Computed values

1. (110) surface of ZnF2 with one extra ZnF2 unit, ligand transfer F* + AlCl(CH3)2 → CH3* + AlFCl(CH3), which hands CH3 to the added Zn atom (originally bonded to 5 F), periodic surface cell, 1.65 nm² in area: ωB97M-V//r2SCAN+rVV10 (remark: not checked against measurements; a surface atom is also pulled from its site) ΔE (separated reactants → separated products) -0.65 eV, energy of the adsorbed products relative to the separated reactants, before desorption -2.69 eV, product desorption energy 2.04 eV
2. 4H-SiC(0001) with a monolayer of H (one on each outermost Si atom), etch step (*C)3Si• + HCl(g) → (*C)3SiCl + H(g) (the dangling bond taking Cl from HCl), simulation box with 0.98 nm² in-plane area: HSE06-D3(BJ)//r2SCAN+rVV10 with a ωB97M-V cluster correction (remark: not checked against measurements; on the hexagonally stacked one of this polytype's two terraces) pre-reaction adsorption energy (negative = favorable) -0.13 eV, ΔE_rxn with reactants and products at infinite separation -0.53 eV, reaction energy ΔEr (free reactants to adsorbed products, desorption excluded) -0.52 eV, desorption energy of the gas-phase product -0.01 eV
3. grain boundary diffusion of Al along the Σ5 (210)[001] symmetric tilt grain boundary in fcc Ir: RPBE (remark: the same calculation in r2SCAN missed its lab check) ΔE_seg (reference: most stable solute site in bulk Ir, negative = segregation favored) -0.39 eV
4. amorphous ternary oxide containing indium and zinc in a mole ratio of 5 to 1, In atom (bonded to 6 O at 2.10 to 2.29 Å) (the higher in coupling of 2 such), quenched structure 6, no defects: LAK on r2SCAN geometries (remark: such values missed their lab check, which had only other elements; a learned potential made the glass; the sign means little, as η is near 1) ¹¹⁵In C_Q -102 MHz
5. the aqueous cleavage of the Si-N bond of SiF3-NHSiH3 (a cluster model of silicon nitride) by F⁻, 2 further explicit waters, etchant at 1 mol/L, an alternative to the lowest path found, associative path: DLPNO-CCSD(T)/CBS//B3LYP-D4 plus ωB97M-V/SMD solvation (remark: this method missed its lab check; ωB97M-V's Si-N barriers are far below those from measured etch rates) largest free energy barrier at 25 °C measured from the reactants or any preceding minimum 40.3 kJ/mol
6. Ge(110):H (one H per top Ge atom) after 8.8 nm⁻² of the H is displaced by Cl, reaction H(surface) + 1/2 Cl2(g) → Cl(surface) + 1/2 H2(g), periodic surface cell, 1.36 nm² in area: RPBE//r2SCAN+rVV10 (remark: r2SCAN+rVV10 missed its lab check on metals) mean energy change of the reaction on going from zero to this coverage -1.07 eV
7. O interstitial near the amorphous HfO2/amorphous InGa3Zn2O8 interface, 0.7 Å deep in amorphous HfO2 measured from interface 1, site bonded to 1 O for charge +2 and to 2 Hf + 2 Zn for charge -2, Fermi level at the VBM of amorphous InGa3Zn2O8, O2 molecules as reservoir: hybrid DFT (HSE06) (remark: one site in one model; includes a wider rearrangement of the stack; not checked against measurements) formation energy for a defect charge of -1 3.10 eV, formation energy for a defect charge of -2 4.64 eV
8. orthorhombic TiSi (space group Pnma, No. 62), He diffusing interstitially, [001] direction, where diffusivity is lowest: RPBE + harmonic transition-state theory on rescaled r2SCAN geometries and vibrations (remark: not checked against measurements) log10 of the diffusion coefficient in m²/s at 100 °C -18.7, log10 of the diffusion coefficient in m²/s at 400 °C -13.3, log10 of the diffusion coefficient in m²/s at 800 °C -10.8, diffusion Ea (local Arrhenius slope, 400 °C) 0.89 eV, base-10 logarithm of the Arrhenius prefactor for diffusion in m²/s at 400 °C -6.6
9. Mo at the coincidence interface of Ru(0001) with N-terminated WC-type TaN(0001), one solute atom per 1.01 nm², matched at 16:13 surface cells, rotated by 13.9°, TaN strained by 2.2% and 2.2%: RPBE (remark: the same calculation in r2SCAN missed its lab check; an idealized interface, with no sites tried inside the TaN; the fracture surfaces are metastable) change in Griffith work of interfacial separation per solute atom (Rice-Wang, negative if embrittling), solute on the ruthenium fracture surface 0.40 eV
10. amorphous Ga-Zn oxide (Ga:Zn = 5:1), O atom (bonded to 2 Ga and 1 Zn; 2.84 Å from the defect) at interstitial H (charge -1; as H on metal; nearest metals Zn at 1.7 Å, Ga at 1.7 Å, Zn at 2.8 Å, Ga at 3.1 Å and Ga at 3.1 Å): DFT (r2SCAN) (remark: not checked against measurements; a learned potential made the glass; usually not the lowest form at this charge; without the cell's charged background, about 0.2 eV higher per unit of positive charge; with the core hole its sign may differ) initial-state oxygen 1s core-electron binding energy minus its mean value in the film without defects -0.29 eV, initial-state chemical shift of the O 1s XPS binding energy from the same atom's defect-free value -0.35 eV
11. amorphous ternary oxide containing gallium and zinc in a mole ratio of 1 to 1, O atom (neighbours Ga at 1.83 Å (which has 4 O), Ga at 1.90 Å (4 O), Zn at 1.98 Å (4 O); 3.75 Å from the defect) at an O vacancy (charge 0; the missing O was bonded to 2 Ga and 2 Zn; nearest metals Ga at 1.2 Å, Ga at 1.6 Å, Zn at 2.4 Å, Zn at 2.4 Å and Zn at 3.4 Å), broadening of 1 eV, energy axis shifted so the ZnO peak matches experiment: r2SCAN with half a core hole (remark: such values missed their lab check; a learned potential made the glass) O K-edge absorption onset at a cross section of 0.25 Mb 532.05 eV, centre of gravity of the oxygen K-edge X-ray absorption spectrum over 528–548 eV 539.26 eV, oxygen K-edge absorption peak energy (1st of 4 peaks) 536.3 eV, absorption peak position E_peak at the O K edge (peak 2 of 4) 538.3 eV, energy of the 3rd of 4 peaks in the O K-edge XAS spectrum 542.8 eV, energy of the 4th of 4 peaks in the oxygen K-edge X-ray absorption spectrum 545.8 eV
12. cubic Pt (space group Fm-3m, No. 225), {100}-microfaceted close-packed step (A step) on the (111) surface, no reconstruction, monolayer-high, from the (335) vicinal surface with 8.8 Å wide terraces: DFT (PBEsol) E_step(unrelaxed) − E_step(relaxed) per step period 215 meV, broken-bond count per step-edge repeat length (terrace contribution subtracted, neighbour cut-off 3.32 Å) 2, repeat distance along the step 2.77 Å, step height h 2.26 Å
13. theta-Al2O3 (space group C2/m, No. 12), Al vacancy next to N replacing O (V_Al–N_O), charge -1, spin 1/2, on the Al site with 4 O at a mean 1.77 Å and the O site with 3 Al at a mean 1.79 Å, about C1 symmetry, nucleus: Al with 5 O at 1.82 to 1.97 Å and 1 N at 2.02 Å, part of the defect, 2.02 Å from the atom with the most spin: hybrid DFT (HSE06) (remark: this charge is never the stable one) net unpaired spin inside the atomic Voronoi polyhedron 0.001 electrons, local s-channel spin population (PAW-sphere projection) -0.001 electrons, spin-up minus spin-down p occupation in the atom's PAW sphere -0.001 electrons, d-orbital spin population in the atom's PAW sphere 0.001 electrons
14. wurtzite GaN (space group P63mc), Mn on Ga's site next to a vacancy of N, in its lowest form at each charge: DD-r2SCAN (remark: not checked against measurements) relaxation volume in charge state +1 with the Fermi level at the valence band maximum -0.7 Å^3, relaxation volume ΔV_rel of the +1 charge state, Fermi energy at the conduction band edge 5.3 Å^3, strain derivative of the defect formation energy, dE_f/dε, for biaxial tension in the (001) plane, q = +1, EF at the VBM -91 meV/%, lowest slope of formation energy vs. tensile strain among defect orientations, uniaxial stress along [100], charge +1, Fermi level at the valence band maximum -38 meV/%, upper limit over orientations of the formation energy vs. tensile strain slope, uniaxial stress along [100], charge +1, Fermi energy at the valence band edge -27 meV/%
15. amorphous ternary oxide containing indium and gallium in a mole ratio of 1 to 2, O atom (neighbours Ga at 1.86 Å (which has 4 O), Ga at 1.89 Å (5 O), In at 2.13 Å (4 O); 3.47 Å from the defect) at interstitial H (charge -1; as H on metal; nearest metals Ga at 1.6 Å, In at 1.9 Å, Ga at 2.9 Å, Ga at 3.3 Å and In at 3.6 Å): r2SCAN ΔSCF (remark: not checked against measurements; a learned potential made the glass; usually not the lowest form at this charge; without the cell's charged background, about 0.2 eV higher per unit of positive charge) O 1s BE shift vs. mean O BE of the defect-free film 0.32 eV
16. cubic AlRu (space group Pm-3m, No. 221), vacancy-mediated migration of K, occupying the Ru lattice site, associated with a missing Ru atom: optB86b-vdW on r2SCAN geometries (remark: not checked against measurements; an upper bound; activation energies built on it missed their lab check) 3D migration barrier 2.38 eV, peak energy of the highest impurity–vacancy exchange step, measured from the most strongly bound impurity–vacancy pair 0.46 eV